Simulation summary

Fe5Co4Pt (P4/mmm)
functional: r2SCAN
total magnetic moment per atom: 2.24 Bohr magnetons per atom

intermetallic MnRhNiIn (#47)
functional: AM05
total magnetic moment per atom: 1.14 Bohr magnetons per atom